Simulation summary

DFT-PBEsol gives the band of the N-H stretch of NH bonded to C and two Co (one mode per cell) at the reacting site after the step aniline → NHPh* + H* (aniline dissociates at a bond to H) on Co(0001) (clean) (0.8 nm² supercell) (remark: not checked against measurements; the product may have lower forms) an infrared intensity (per cell, field normal to the surface) of 1.4 km/mol.

DFT-PBEsol gives the band of the bend of OH bonded to two Al and Mo (one mode per cell) at the reacting site before the step O-H* + (O)2MoF4* → (O)3MoF3* + HF (earlier: MoF6 binds at O-H and loses F as HF, then the grafted group loses F as HF to another O-H) on hydroxylated α-Al2O3(0001), with 15.3 bridging OH per nm² (1.4 nm² cell) (remark: not checked against measurements; less sure, as it couples to atoms that were held; rough, from few k-points) an infrared intensity (per cell, summed over both in-plane directions) of 54 km/mol.

rev-vdW-DF2 gives the band of the Hf-N stretch of N bonded to two C and Hf (mixed with the rock of CH3 bonded to N; symmetric N-C stretch of CH3 bonded to N; 2 modes per cell) at the reacting site after the step B-O-H* + Hf(NMe2)4 → B-O-Hf(NMe2)3* + HNMe2 (earlier: BCl3 binds at O-H and loses Cl as HCl, then H2O replaces the grafted group's Cl with OH, releasing HCl (twice)) on α-cristobalite SiO2(101) with 4.9 single silanols per nm² (1.6 nm² cell) (remark: not checked against measurements; the product may have lower forms) an infrared intensity (per cell, field normal to the surface) of 25 km/mol.

rev-vdW-DF2 predicts that the band of the bend of OH bonded to two Hf (mixed with the antisymmetric Mo-O stretch of O bonded to Hf and Mo; the 3rd highest in wavenumber of 4 such; one mode per cell) at the reacting site before the step O-H* + O-MoO2Cl* → (O)2MoO2* + HCl (earlier: MoO2Cl2 binds at O-H and loses Cl as HCl) on hydroxylated m-HfO₂(1̄11) with 2.3 terminal and 2.3 bridging OH groups per nm² (1.3 nm² supercell) (remark: not checked against measurements; other bonds also changed, which the equation doesn't show) has an infrared intensity (per cell, field normal to the surface) of 49 km/mol.

rev-vdW-DF2 gives the band of the in-plane vibration of H bonded to three Rh (the lower in wavenumber of 2 such; 2 modes per cell) at the reacting site after the step H2 → H* + H* (H2 dissociates at a bond to H) on Rh(111) (clean) (1.0 nm² supercell) (remark: not checked against measurements; the product may have lower forms) an infrared intensity (per cell, field normal to the surface) of 0.0 km/mol.

DFT-PBEsol predicts that the band of the rock of CH3 bonded to N (mixed with the antisymmetric deformation of CH3 bonded to N; the highest in wavenumber of 3 such; one mode per cell) at the reacting site after the step N-Hf(NH2)(NMe2)2* + NH3 → N-Hf(NH2)2(NMe2)* + HNMe2 (earlier: Hf(NMe2)4 binds at N-H and loses NMe2 as HNMe2, then NH3 replaces the grafted group's NMe2 with NH2, releasing HNMe2) on NH₂/NH-terminated β-Si₃N₄(0001) (6.0 NH₂ nm⁻², 6.0 NH nm⁻²) (1.5 nm² supercell) (remark: not checked against measurements; another conformer than in r2SCAN+rVV10; the product may have lower forms; rough, from few k-points) has an infrared intensity (per cell, summed over both in-plane directions) of 50 km/mol.

DFT-PBEsol gives the band of the antisymmetric As-H stretch of AsH2 bonded to Si (one mode per cell) at the reacting site after the step AsH3(g) → AsH2* + H* (at the two atoms of one dimer (bare Si and bare Si)) on clean Si₀.₂₅Ge₀.₇₅(001) with the 2×1 reconstruction (2.5 nm² supercell) (remark: not checked against measurements; the product may have lower forms) an infrared intensity (per cell, field normal to the surface) of 1.3 km/mol.

r2SCAN+rVV10 predicts that the band of the Hf-O stretch of O bonded to Hf and two Zr (mixed with the skeletal bend at Zr bonded to seven O; one mode per cell) at the reacting site after the step HfCl4 → HfCl3* + Cl* on (1̄11)-oriented monoclinic ZrO₂ with a bare surface (1.3 nm² supercell) (remark: not checked against measurements; the product may have lower forms) has an infrared intensity (per cell, field normal to the surface) of 110 km/mol.